Computed values

Formula & Symmetry & System & Method & Theoretical band gap [eV] \\
\hline
silver chromium sulfide AgCrS$_2$ & No. 160 & - & r2SCAN & 1.2 \\
intermetallic ZrTi$_2$ & No. 191 & +1.5% (0001) biaxial strain, out-of-plane dimension fixed & PBE & 0.0 \\